DFT results

compound	space group	case	method	remark	isotropic ¹⁷⁷Hf hyperfine coupling a [MHz]	axial ¹⁷⁷Hf hyperfine coupling b (A∥ = a + 2b) [MHz]
monoclinic HfO2	P21/c	interstitial Ti, charge +3, spin 1/2, about C1 symmetry, nucleus: Hf with 7 O at 2.02 to 2.27 Å and 1 Ti at 2.69 Å, 2.69 Å from the atom with the most spin	PBEsol on HSE06 geometries	hardly checked against measurements for such a metal; the isotropic part lacks core polarization	-1.15	3.23